formula, symmetry, method, result
Sc₁₁Sb₃O₂₄, P1, DFT (r2SCAN), average net Bader charge per Sc atom 2.12 e; average net Bader charge per Sb atom 3.07 e; average net Bader charge per O atom -1.36 e
ScCuZn11, C2/m, DFT (r2SCAN), mean atomic volume 14.4 Å^3/atom
K₂CoCr₄O₁₄·2H₂O, P1̄, r2SCAN+U, conduction-band effective mass 8.70 mₑ
BaIn₄Sn₂, P4₂/mnm, DFT (r2SCAN), mean atomic volume 30.3 Å^3/atom